amorphous InGaZnO4 of low density (5.24 g/cm³), O atom (bonded to 1 In, 1 Ga and 1 Zn; to 2 In and 1 Zn without the defect; 1.66 Å from the defect) at an O vacancy (charge +2; the missing O was bonded to 1 In, 1 Ga and 1 Zn; nearest metals Ga at 2.1 Å, In at 2.4 Å, Zn at 2.4 Å, Zn at 2.8 Å and In at 3.2 Å) | HSE06 on r2SCAN geometries (remark: such values missed their lab check; a learned potential made the glass) | ¹⁷O quadrupole coupling C_Q (eQV_zz/h): 4.65 MHz